With PBEsol+DMFT, we obtain for Co7Sn (Fm-3m) a maximum dynamically screened moment of a d shell in the paramagnetic state of 1.084 Bohr magnetons, a max. instantaneous d moment of 1.739 Bohr magnetons and a quasiparticle mass enhancement of 2.502. Calculations on Ba2FePbO6 (P4/mmm) with PBEsol+DMFT yield a maximum dynamically screened moment of a d shell in the paramagnetic state of 3.768 Bohr magnetons and a max. instantaneous d moment of 3.921 Bohr magnetons. Calculations on Fe2Au6Cu (C2/m) with PBEsol+DMFT yield a maximum dynamically screened moment of a d shell in the paramagnetic state of 2.717 Bohr magnetons and a max. instantaneous d moment of 2.833 Bohr magnetons. Calculations on CrF6RbZn (P312) with PBEsol+DMFT yield a maximum dynamically screened moment of a d shell in the paramagnetic state of 2.928 Bohr magnetons and a max. instantaneous d moment of 3.011 Bohr magnetons. With PBEsol+DMFT, we obtain for Ca2NiO6Pt (R-3) a maximum dynamically screened moment of a d shell in the paramagnetic state of 0.106 Bohr magnetons and a max. instantaneous d moment of 1.244 Bohr magnetons. Calculations on B2Fe3Ho (P6/mmm) with PBEsol+DMFT yield a maximum dynamically screened moment of a d shell in the paramagnetic state of 0.645 Bohr magnetons, a max. instantaneous d moment of 1.816 Bohr magnetons and a quasiparticle mass enhancement of 1.840. With PBEsol+DMFT, we obtain for NiPdPt2Sc4 (R-3m) a maximum dynamically screened moment of a d shell in the paramagnetic state of 0.095 Bohr magnetons, a max. instantaneous d moment of 1.004 Bohr magnetons and a quasiparticle mass enhancement of 1.080. Calculations on CoAgRu6 (P2/m) with PBEsol+DMFT yield a maximum dynamically screened moment of a d shell in the paramagnetic state of 1.137 Bohr magnetons, a max. instantaneous d moment of 1.751 Bohr magnetons and a quasiparticle mass enhancement of 1.994. With PBEsol+DMFT, we obtain for B4Fe3Mn (C2/c) a maximum dynamically screened moment of a d shell in the paramagnetic state of 1.468 Bohr magnetons and a max. instantaneous d moment of 2.319 Bohr magnetons. With PBEsol+DMFT, we obtain for Al6BaMn (P4/mmm) a maximum dynamically screened moment of a d shell in the paramagnetic state of 2.591 Bohr magnetons and a max. instantaneous d moment of 2.907 Bohr magnetons. With PBEsol+DMFT, we obtain for CuV2Se4 (C2/m) a maximum dynamically screened moment of a d shell in the paramagnetic state of 0.845 Bohr magnetons, a max. instantaneous d moment of 2.013 Bohr magnetons and a quasiparticle mass enhancement of 1.766. With PBEsol+DMFT, we obtain for TaIrCo4 (F-43m) a maximum dynamically screened moment of a d shell in the paramagnetic state of 0.522 Bohr magnetons, a max. instantaneous d moment of 1.518 Bohr magnetons and a quasiparticle mass enhancement of 1.707. Calculations on Li6TiY2 (P6/mmm) with PBEsol+DMFT yield a maximum dynamically screened moment of a d shell in the paramagnetic state of 1.660 Bohr magnetons, a max. instantaneous d moment of 2.276 Bohr magnetons and a quasiparticle mass enhancement of 1.684. With PBEsol+DMFT, we obtain for MnNi2 (P21/m) (+1.5% uniaxial strain along [100]) a maximum dynamically screened moment of a d shell in the paramagnetic state of 3.099 Bohr magnetons and a max. instantaneous d moment of 3.371 Bohr magnetons. Calculations on Mn2V3AlS8 (R-3m) with PBEsol+DMFT yield a maximum dynamically screened moment of a d shell in the paramagnetic state of 4.693 Bohr magnetons and a max. instantaneous d moment of 4.728 Bohr magnetons. With PBEsol+DMFT, we obtain for ordered Hf0.5Ti0.5Au (C2/m) a maximum dynamically screened moment of a d shell in the paramagnetic state of 0.921 Bohr magnetons, a max. instantaneous d moment of 1.825 Bohr magnetons and a quasiparticle mass enhancement of 1.815. Calculations on Hf4Ni4BiSb3 (Amm2) with PBEsol+DMFT yield a maximum dynamically screened moment of a d shell in the paramagnetic state of 0.053 Bohr magnetons, a max. instantaneous d moment of 1.035 Bohr magnetons and a quasiparticle mass enhancement of 1.069. Calculations on PdSn (Pnma) with PBEsol+DMFT yield a maximum dynamically screened moment of a d shell in the paramagnetic state of 0.000 Bohr magnetons, a max. instantaneous d moment of 0.707 Bohr magnetons and a quasiparticle mass enhancement of 1.010. With PBEsol+DMFT, we obtain for Sc3TiN4 (P2/c) a maximum dynamically screened moment of a d shell in the paramagnetic state of 0.053 Bohr magnetons, a max. instantaneous d moment of 1.345 Bohr magnetons and a quasiparticle mass enhancement of 1.074. Calculations on Fe4Ga2Ni (R-3m) (+0.75% biaxial strain in the (0001) plane) with PBEsol+DMFT yield a maximum dynamically screened moment of a d shell in the paramagnetic state of 2.003 Bohr magnetons and a max. instantaneous d moment of 2.435 Bohr magnetons. Calculations on Al2Ru7 (P-3m1) with PBEsol+DMFT yield a maximum dynamically screened moment of a d shell in the paramagnetic state of 0.902 Bohr magnetons, a max. instantaneous d moment of 1.761 Bohr magnetons and a quasiparticle mass enhancement of 1.684. Calculations on RhAgCuAl5 (P3m1) with PBEsol+DMFT yield a maximum dynamically screened moment of a d shell in the paramagnetic state of 0.000 Bohr magnetons, a max. instantaneous d moment of 1.067 Bohr magnetons and a quasiparticle mass enhancement of 1.008. With PBEsol+DMFT, we obtain for MnNa2Se4Sn (I-4) (+1.2% uniaxial strain along [001]) a maximum dynamically screened moment of a d shell in the paramagnetic state of 4.739 Bohr magnetons and a max. instantaneous d moment of 4.768 Bohr magnetons. Calculations on FeCo4Ni (P6/mmm) (on the lattice of FeCo4Pt) with PBEsol+DMFT yield a maximum dynamically screened moment of a d shell in the paramagnetic state of 2.447 Bohr magnetons and a max. instantaneous d moment of 2.714 Bohr magnetons. With PBEsol+DMFT, we obtain for AsMnMo (P4/nmm) a maximum dynamically screened moment of a d shell in the paramagnetic state of 0.259 Bohr magnetons, a max. instantaneous d moment of 1.978 Bohr magnetons and a quasiparticle mass enhancement of 1.286. Calculations on T′-La2CuO4 (I4/mmm) (-0.8% biaxial strain in the (100) plane) with PBEsol+DMFT yield a maximum dynamically screened moment of a d shell in the paramagnetic state of 0.154 Bohr magnetons, a max. instantaneous d moment of 0.732 Bohr magnetons and a quasiparticle mass enhancement of 1.470. Calculations on BiCuFe (P4/nmm) (+0.8% uniaxial strain along [001]) with PBEsol+DMFT yield a maximum dynamically screened moment of a d shell in the paramagnetic state of 2.018 Bohr magnetons and a max. instantaneous d moment of 2.425 Bohr magnetons. Calculations on IrMn (P4/mmm) (+2.4% shear strain between [110] and [001]) with PBEsol+DMFT yield a maximum dynamically screened moment of a d shell in the paramagnetic state of 1.758 Bohr magnetons, a max. instantaneous d moment of 2.625 Bohr magnetons and a quasiparticle mass enhancement of 3.411. With PBEsol+DMFT, we obtain for MgMnSi (P4/nmm) a maximum dynamically screened moment of a d shell in the paramagnetic state of 1.761 Bohr magnetons and a max. instantaneous d moment of 2.486 Bohr magnetons. Calculations on F6NbSr (Fm-3m) with PBEsol+DMFT yield a maximum dynamically screened moment of a d shell in the paramagnetic state of 0.913 Bohr magnetons and a max. instantaneous d moment of 1.316 Bohr magnetons. With PBEsol+DMFT, we obtain for Co5Ti3 (Cmmm) (+0.5% uniaxial strain along [001]) a maximum dynamically screened moment of a d shell in the paramagnetic state of 0.333 Bohr magnetons, a max. instantaneous d moment of 1.615 Bohr magnetons and a quasiparticle mass enhancement of 1.505. With PBEsol+DMFT, we obtain for Sr2RhCdN (P4/mmm) a maximum dynamically screened moment of a d shell in the paramagnetic state of 0.044 Bohr magnetons, a max. instantaneous d moment of 1.146 Bohr magnetons and a quasiparticle mass enhancement of 1.032.